Computed values

gaseous i-C3F7CN⁻, doublet, much stretched, anion of: heptafluoroisobutyronitrile / ωB97X-D3(BJ) / shortest C-F distance 1.342 Å / shortest C-C distance 1.409 Å / shortest C-N distance 1.158 Å
interstitial O in amorphous InGaZnO4 (cooled at 3 K/ps), at a site where it rests at charge 0 as a peroxide ion, with O bonded to Ga at 1.89 Å, Zn at 2.01 Å, Ga at 2.27 Å, and O bonded to Ga at 1.96 Å, Zn at 2.26 Å, Fermi level at the conduction band minimum, against ½O2 / DD-PBE0 (remark: a learned potential made the glass; not checked against measurements, and a related check on crystals missed; a single hole may be bound too weakly; one site in one model) / formation energy (charge -1) -0.23 eV